With r2SCAN+U, we obtain for cupric molybdate-III (P1̄) a bulk modulus of 110 GPa. Experimentally, it has a bulk modulus of 67 GPa (α, powder, second-order Birch-Murnaghan fit, B0' fixed at 4, high-pressure XRD).